At the HSE level, the (11-20) ordered Sc0.75Al0.25N surface in R-3m (7.7 Å film) shows a theoretical minimum direct band gap of 1.330 eV.
At the r²SCAN level, a neutral B interstitial in antifluorite Mg2Ge in Fm-3m (24-atom cell) (remark: doubtful) shows a net magnetic moment of the simulation cell (spin only) of 0.036 μ_B and a maximum local spin moment of 0.010 μ_B.
At the MACE-MPA-0 (machine-learned potential) level, WMoSi4 in C2/m shows a lowest ω_opt(Γ) (< 0 if imaginary) of 110.7 cm^-1.
At the PBE+D3(BJ) level, a two-dimensional (2D) nanosheet of PtPdAsI in R3m (2 layers) shows a mean nearest-neighbour distance of 2.557 Å, a height difference Δz between the highest and lowest atoms of 9.787 Å and an avg. interlayer spacing of 6.157 Å.
At the PBE+D4 level, ZnO in F-43m shows a theoretical band gap of 0.62 eV. In experiments on it, the band gap is 3.27 eV (zinc blende).
At the GGA-PBE level, a (001) film of FeCo3 (about 8 Å thick ({111} on the underlying cubic axes), with Al for the outermost Fe) shows a magnetization M of 1.02 Bohr magnetons per atom.
At the r²SCAN level, 2H-silicon shows a theoretical minimum direct band gap of 1.385 eV. In the lab, Si (phase not stated) shows a smallest direct gap of 3.4 eV (4 K).
According to PET-OMAD-S (machine-learned potential), TiScCN in R3m has an atomic volume of 10.5 Å^3/atom.
According to GGA-PBE, the (110) surface of HfTiN2 in P4/mmm (11.1 Å film) has a mean nearest-neighbour distance of 2.153 Å, a slab thickness d between the centres of the outermost atoms of 8.931 Å and a minimum interatomic distance of 2.053 Å.
According to GGA-PBE, Hf(La) in alpha-ThSi2-type lanthanum disilicide (1 in 10) has an average DOS within approximately ±0.4 eV of the Fermi level of 0.526 states/eV per atom.
At the GGA-PBEsol level, the (001) VTa2C3 surface in Immm (4.6 Å film) shows an average DOS within approximately ±0.2 eV of the Fermi level of 0.721 states/eV per atom.
According to GGA-PBE, the (10-10) wurtzite mercury sulfide surface in P63mc (14.7 Å film) has an electron affinity χ of 5.28 eV.